1. Pm-3m Ti3AlN(111) on P-3m1 HfSe2(0001): r2SCAN+rVV10 shortest distance across 2.49 Å, interface dipole -0.43 eV
2. monoclinic Ga<sub>2</sub>O<sub>3</sub> (100) grown on PbS (100): r2SCAN+rVV10 with HSE06 band edges valence offset (film less substrate) -3.01 eV